| compound | symmetry | functional | magnetic moment [μB/atom] |
|---|---|---|---|
| Y6In2C | Fm-3m, No. 225 | r²SCAN | 0.11 |
| Ti2NbIn | P4/mmm, No. 123 | r²SCAN | 0.00 |